| compound | symmetry | system | theory | remark | formation energy [eV] |
|---|---|---|---|---|---|
| ordered Cd0.2Hg0.8Se0.6Te0.4 | Cm | neutral mercury-site vacancy (site 1 of 4), 30-atom host supercell, chemical potentials taken from the elemental phases | DFT-LDA | doubtful: it includes the strain energy of another functional's geometry | 2.40 |
| Sr3Ru4Sn4 | I-42m | neutral Ru vacancy, 33-atom cell, from the pure elements | optB88-vdW | doubtful: it includes the strain energy of another functional's geometry | 0.61 |
| Sn4InPd3La2 | P-4m2 | neutral tin-site vacancy (site 2 of 3), 30-atom host supercell, chemical potentials taken from the elemental phases | WC | doubtful: it includes the strain energy of another functional's geometry | 2.17 |
| RhSi2 | Cmce | neutral silicon self-interstitial, silicon-rich, 48 atoms/cell | hybrid DFT (HSE06) | doubtful: it includes the strain energy of another functional's geometry | 1.59 |
| PdPS (palladium phosphide sulfide) | P213 | neutral phosphorus self-interstitial, 24-atom host supercell, chemical potentials taken from the elemental phases | DFT-LDA | doubtful: it includes the strain energy of another functional's geometry | 1.97 |
| Co4GaAl3 | Pmmm | neutral Co vacancy (next to 4 Al and 4 Ga), 32-atom cell, from the pure elements | DFT-LDA | doubtful: it includes the strain energy of another functional's geometry | 0.76 |
| Hf6PtAl2 | P-62m | neutral H interstitial, 27-atom cell, from the pure elements | DFT (PBEsol) | - | -0.83 |
| ordered ZrGe1.5Si0.5N4 | Imm2 | neutral germanium-site vacancy (4-fold site), 28-atom host supercell, chemical potentials taken from the elemental phases | hybrid DFT (HSE06) | doubtful: it includes the strain energy of another functional's geometry | 7.36 |
| ordered Ga0.75Al0.25P0.75As0.25 | Pmm2 | neutral arsenic-site vacancy, 32-atom host supercell, chemical potentials taken from the elemental phases | DFT-LDA | doubtful: it includes the strain energy of another functional's geometry | 3.41 |
| Pd8Sc2Te | P4/mmm | neutral antisite palladium on the scandium sublattice, 33-atom host supercell, chemical potentials taken from the elemental phases | hybrid DFT (HSE06) | doubtful: it includes the strain energy of another functional's geometry | 4.02 |
| PdCs3H5 | P4/mbm | neutral hydrogen-site vacancy (6-fold site), 36-atom host supercell, chemical potentials taken from the elemental phases | DFT (PBEsol) | - | 0.91 |
| VAg3Se4 | P-43m | neutral silver self-interstitial, 32-atom host supercell, chemical potentials taken from the elemental phases | hybrid DFT (HSE06) | doubtful: it includes the strain energy of another functional's geometry | 0.83 |
| Sn3AuTe4 | R3m | neutral antisite tellurium on the gold sublattice, 32-atom host supercell, chemical potentials taken from the elemental phases | AM05 | doubtful: it includes the strain energy of another functional's geometry | 0.29 |
| Ag2Pd9Nb | P4/mmm | neutral antisite silver on the palladium sublattice (site 2 of 4), 24-atom host supercell, chemical potentials taken from the elemental phases | SevenNet-l3i5 (machine-learned potential) | - | -0.29 |
| Pt2WMg | P4/mmm | neutral magnesium-site vacancy, 32-atom host supercell, chemical potentials taken from the elemental phases | DFT (r2SCAN) | - | 1.67 |
| GaZn3Sr | I4mm | neutral oxygen interstitial defect, 25-atom host supercell, chemical potentials taken from the elemental phases | hybrid DFT (HSE06) | doubtful: it includes the strain energy of another functional's geometry | -2.55 |